| formula | space group | system | theory | remark | result |
|---|---|---|---|---|---|
| WZn6 | No. 225 | Mo_{W} defect, 1 in 4 | LDA | - | DOS within ~0.4 eV of EF 0.597 states/eV per atom |
| ZrTa4Nb3N8 | P3m1 | S substituting for N (site 6 of 8), 12.5% S | WC | - | DOS within ~0.4 eV of EF 0.358 states/eV per atom |
| Co3Fe2Pt5 | No. 123 | Ir_{Pt} defect (site 1 of 3), 10% Ir | PBEsol | - | DOS within ~0.4 eV of EF 1.114 states/eV per atom; spin polarisation in the vicinity of the Fermi level -37.18 %; cell spin magnetic moment 26.47 Bohr magnetons; largest on-site spin moment 2.905 Bohr magnetons |
| KO8S2V | No. 12 | neutral H_{i} defect, 36-atom cell | PBEsol | - | DOS within ~0.4 eV of EF 0.251 states/eV per atom; spin polarisation in the vicinity of the Fermi level 100 %; cell spin magnetic moment 7 Bohr magnetons; largest on-site spin moment 1.853 Bohr magnetons |
| Cu6NiZn | No. 123 | neutral Vac_{Ni} defect, 32-atom cell | PBEsol | - | DOS within ~0.4 eV of EF 0.383 states/eV per atom |
| S2Te4Zr3 | No. 156 | Nb_{Zr} defect (site 2 of 3), 1 in 12 | r2SCAN+D3(BJ) | doubtful | DOS within ~0.4 eV of EF 0.306 states/eV per atom |
| Mg4Pd9AuP4 | Cm | close pair | r2SCAN+D3(BJ)-ATM+SOC | - | DOS within ~0.4 eV of EF 0.237 states/eV per atom |
| Ir5Ni2Pt3 | No. 8 | - | r2SCAN | - | DOS within ~0.4 eV of EF 1.062 states/eV per atom; spin polarisation in the vicinity of the Fermi level -9.53 %; largest on-site spin moment 0.892 Bohr magnetons |
| PtPd3Te8 | P-3m1 | Fe substituting for Pd (site 2 of 2), 1 in 9 | r2SCAN | - | DOS within ~0.4 eV of EF 0.451 states/eV per atom |
| BiRh4Sb3Sr2 | No. 21 | neutral Vac_{Rh} defect (site 2 of 3), 30-atom cell | PBEsol | - | DOS within ~0.4 eV of EF 0.653 states/eV per atom |
| Ag3Cu2 | No. 139 | - | PBEsol | doubtful | DOS within ~0.4 eV of EF 0.253 states/eV per atom |
| As3B5InP3 | No. 8 | Te_{As} defect (next to 3 B and 1 In), 1 in 9 | HISS | - | DOS within ~0.4 eV of EF 0.142 states/eV per atom |